Within r²SCAN+rVV10, monoclinic La<sub>4</sub>BiSb<sub>2</sub>Se (P2/m) is found to have an average partial charge on lanthanum by Bader partitioning of 1.58 e, an average partial charge on bismuth by Bader partitioning of -1.57 e, an average partial charge on antimony by Bader partitioning of -1.66 e and an average partial charge on selenium by Bader partitioning of -1.43 e. NaYbGeO4 (Pnma) was studied in r2SCAN, where its average partial charge on sodium by Bader partitioning equals 0.88 e, its average partial charge on ytterbium by Bader partitioning equals 2.22 e, its average partial charge on germanium by Bader partitioning equals 2.41 e and its average partial charge on oxygen by Bader partitioning equals -1.38 e. Within r2SCAN, orthorhombic Y<sub>3</sub>Ru<sub>2</sub>Ga<sub>9</sub> (Immm) is found to have an average partial charge on yttrium by Bader partitioning of 1.61 e, an average partial charge on ruthenium by Bader partitioning of -0.87 e and an average partial charge on gallium by Bader partitioning of -0.34 e. Within r2SCAN, tetragonal Sc<sub>5</sub>GeTe<sub>4</sub> (I4/m) is found to have an average partial charge on scandium by Bader partitioning of 1.55 e, an average partial charge on germanium by Bader partitioning of -2.09 e and an average partial charge on tellurium by Bader partitioning of -1.41 e.